First-principles data

formula; symmetry; system; functional; remark; result
β-gallium oxide; -; interstitial Cl (Clᵢ) diffusion, path: the lowest for long-range travel along one line, charge +1; HSE06; not checked against measurements; migration barrier 0.32 eV
Si atom adsorbed on the Si termination of MnP-type PdSi(100); -; ideal bulk termination; r2SCAN; "this method missed its lab check on pure metals' adatoms; a lower path may exist; another, rearranged cut of this plane is lower; this ideal face wouldn't be stable in equilibrium"; "migration barrier (along [010]) 0.37 eV; migration barrier (across [010]) 0.67 eV; migration barrier counted from the lowest metastable state on its path (across [010]) 0.60 eV"
Ti₅Si₃ (pentatitanium trisilicide); P6₃/mcm; vacancy-mediated W diffusion, Ti-site substitutional–vacancy pair, vacancy also on the Ti site; optB86b-vdW on r2SCAN geometries; "not checked against measurements; activation energies built on it missed their lab check"; "migration barrier (along [001]) 3.04 eV; upper bound on the migration barrier (in all three dimensions) 4.24 eV; top of the highest hop in which the guest moves (above the lowest guest-vacancy pair) 2.84 eV"
Si (silicon); -; interstitial W (Wᵢ) diffusion, path: the lowest for long-range travel, charge +1; PBEsol; a change of spin could lower the barrier; migration barrier 2.24 eV
cubic yttrium oxide; Ia3̄; interstitial B (Bᵢ) diffusion, path: the lowest for long-range travel, charge +3; PBEsol; not checked against measurements; migration barrier 2.02 eV
TaN (tantalum nitride); P6̄m2; interstitial Cu (Cuᵢ) diffusion; HSE06 on r2SCAN geometries; "not checked against measurements; a lower path may be missing; a hybrid on so coarse a k-mesh is unreliable in a metal"; migration barrier (in all three dimensions) 4.10 eV
aluminum vacancy on the aluminum/copper-terminated (201̄) face of CuAl in the C2/m structure; -; most stable displacive 1×1 reconstruction found, indexed in the β = 125° cell; PBEsol; "the same calculation in r2SCAN missed its lab check on pure metals' adatoms; its lowest form is Cu vacancy plus Cu on Al's site; this form of the face wouldn't be stable in equilibrium"; "migration barrier (along [0-10]) 0.77 eV; activation energy of diffusion, formation plus migration (along [0-10], stoichiometric crystal at 300 °C) 0.99 eV; migration barrier counted from the lowest metastable state on its path (along [0-10]) 0.45 eV; migration barrier (across [0-10]) 1.15 eV; activation energy of diffusion, formation plus migration (across [0-10], stoichiometric crystal at 300 °C) 1.37 eV; saddle-point energy relative to the unreconstructed defect (across [0-10]) 0.84 eV"
diffusion of the interstitial H in bulk CsCl-type RhAl; -; -; PBEsol; not checked against measurements; migration barrier 0.35 eV
diffusion of the Al vacancy in bulk Al3Sc; -; -; RPBE+D4; the same calculation in r2SCAN missed its lab check; migration barrier 1.01 eV
diffusion of the Si self-interstitial in bulk tetragonal MoSi2; -; -; RPBE+D4; the same calculation in r2SCAN missed its lab check; migration barrier 0.46 eV
Ru (ruthenium); -; Ru-vacancy-assisted migration of Ru-site vanadium, path: the lowest for long-range travel; PBEsol; -; migration barrier 2.08 eV
fluorite-type cobalt disilicide; -; Co-vacancy-assisted migration of Co-site Cu, path: the lowest for long-range travel; PBEsol; not checked against measurements; migration barrier 2.45 eV
bixbyite indium oxide; -; In-vacancy-assisted migration of In-site Y, path: the lowest for long-range travel, charge -3; HSE06; not checked against measurements; migration barrier 2.43 eV
adatom of hafnium on the CrB-type HfAl(001) surface terminated by both Al and Hf atoms; -; ideal bulk termination; PBEsol; "the same calculation in r2SCAN missed its lab check on pure metals' adatoms; its lowest form is Hf on Al's site plus Al adatom; a lower path may exist; this ideal face wouldn't be stable in equilibrium"; "migration barrier (across [100]) 2.36 eV; migration barrier counted from the lowest metastable state on its path (across [100]) 1.92 eV; saddle-point energy relative to the unreconstructed defect (across [100]) 1.15 eV"
Ti₂AlC (titanium aluminum carbide); P6₃/mmc; vacancy-mediated Ru diffusion, Al-site substitutional–vacancy pair, vacancy also on the Al site; PBEsol on r2SCAN geometries; "not checked against measurements; a lower path may be missing; activation energies built on it missed their lab check"; "migration barrier (within the (001) plane) 0.90 eV; top of the highest hop in which the guest moves (above the lowest guest-vacancy pair) 0.48 eV"
single Lu vacancy on Al₃Lu(100) (L12 structure, Al/Lu termination); -; bulk-terminated, minimum-surface-energy termination; PBEsol; the same calculation in r2SCAN missed its lab check on pure metals' adatoms; "migration barrier 2.29 eV; activation energy of diffusion, formation plus migration (stoichiometric crystal at 300 °C) 2.87 eV"